First-principles data

Crystal, Case, Method, Remark, Ir-C distance in the transition state (breaking bond) [Å], Magnitude of the transition state's imaginary frequency (rigid slab) [cm-1], Net Bader charge on the adsorbate in the transition state [e], Zero-point correction to the forward barrier [eV]
decomposition of adsorbed IrCl(CO)₃ to adsorbed IrCl(CO)₂ and adsorbed CO on Ir(111) with 21.3 preadsorbed B atoms per nm², cell cross-section 1.03 nm^2, rev-vdW-DF2, "the barrier may be too high, as the path starts above the reactants' lowest state; the search may have missed a lower arrangement of the layer", 2.88, 71, -0.09, -0.08